First-principles data

loss of one H atom from adsorbed CH4 to the Mo(321) surface, leaving CH3* and H*, at a carbon precoverage of 5.4 atoms per nm², 1.11 nm² cell; rev-vdW-DF2 (remark: this method missed its lab check on clean surfaces' barriers; the layer has a lower arrangement that the search missed; the surface itself rearranges; counts from the reactant's rearranged layer; any barrier to entering the layer is left out); ETS relative to the gas-phase reactant -0.02 eV
loss of one H atom from adsorbed HCOOH to the Rh(111) surface, leaving COOH* and H*, at a chlorine precoverage of 6.0 atoms per nm², 1.01 nm² cell; optB88-vdW//rev-vdW-DF2 (remark: the same calculation in rev-vdW-DF2 missed its lab check on clean surfaces' barriers; any barrier to entering the layer is left out); ETS relative to the gas-phase reactant -0.18 eV
reaction Ru(PhEt)(chd)* → Ru(cyclo[CH2CHCHCHCHCH])(PhEt)* + H* on Ru(10-15), PhEt: ethylbenzene, chd: 1,3-cyclohexadiene; r2SCAN+rVV10//rev-vdW-DF2 (remark: the same calculation in rev-vdW-DF2 missed its lab check); ETS relative to the gas-phase reactant -5.90 eV
dissociation of adsorbed AlH2(acac) into adsorbed AlH2 and adsorbed acetylacetonate on the (111) surface of Ir, acac: acetylacetonate; optB88-vdW//rev-vdW-DF2 (remark: the same calculation in rev-vdW-DF2 missed its lab check; the path may rise further; the barrier may be far too high, as the path may not begin at the reactant's lowest pose; only an estimate, as no saddle converged); ETS relative to the gas-phase reactant -0.15 eV
reaction Pt(CH3)3(Cp)* → Pt(CH3)2(Cp)* + CH3* on Si-terminated PtSi(011) (axes b < a < c); RPBE//rev-vdW-DF2; ETS relative to the gas-phase reactant 0.64 eV
reaction AlCl* → Al* + Cl* on Al/Ni-terminated NiAl(110) precovered with 10.7 O per nm², 0.94 nm² cell; r2SCAN+rVV10//rev-vdW-DF2 (remark: the same calculation in rev-vdW-DF2 missed its lab check on clean surfaces' barriers; the surface itself rearranges; any barrier to entering the layer is left out; only an estimate, as no saddle converged); ETS relative to the gas-phase reactant -3.25 eV
bond cleavage in SiF3CH3* forming SiF2CH3* + F* on Si-terminated tetragonal MoSi2(112) after preadsorption of 14.5 F atoms nm⁻², 1.24 nm² cell; optB88-vdW//rev-vdW-DF2 (remark: the same calculation in rev-vdW-DF2 missed its lab check on clean surfaces' barriers; the layer has a lower arrangement that the search missed; the surface itself rearranges; counts from the reactant's rearranged layer; the top may be too high, as its layer is in a higher form than the reactant's; may include a further rebuilding of the surface); ETS relative to the gas-phase reactant 1.89 eV; difference in gas-referenced transition-state energy between the covered and clean surfaces (covered − clean) 1.23 eV
the reaction SiCl3OC(CH3)(CHC(CH3)(O))* → acac* + SiCl3* on Co/Si-terminated CoSi(100), acac: acetylacetonate; optB88-vdW//rev-vdW-DF2 (remark: the same calculation in rev-vdW-DF2 missed its lab check; only an estimate, as no saddle converged); ETS relative to the gas-phase reactant -1.47 eV
the reaction SiClI3* → SiI3* + Cl* on Si/Ti-terminated C54-TiSi2(131) (axes a < b < c); rev-vdW-DF2 (remark: this method missed its lab check; it probably has a faster way to split; only an estimate, as no saddle converged; a reactant or product has no intact minimum); ETS relative to the gas-phase reactant -2.60 eV
reaction Al(CH3CH(CH2)CH3)2(CH2CHCH2)* → Al(CH3CH(CH2)CH3)(CH2CHCH2)* + CH3CH(CH2)CH3* on Al/Co-terminated CoAl(110); RPBE//rev-vdW-DF2; ETS relative to the gas-phase reactant -0.46 eV
reaction CuCl* → Cu* + Cl* on Al-terminated θ-CuAl2(001) precovered with 15.7 Al per nm², 1.46 nm² cell; optB88-vdW//rev-vdW-DF2 (remark: the same calculation in rev-vdW-DF2 missed its lab check on clean surfaces' barriers; the surface itself rearranges); ETS relative to the gas-phase reactant -3.47 eV
dissociation of adsorbed AlBr into adsorbed Al and Br on the Al-terminated Al3Ta(110) surface; rev-vdW-DF2 (remark: this method missed its lab check; the saddle is mainly another motion than the bond's breaking); ETS relative to the gas-phase reactant -1.42 eV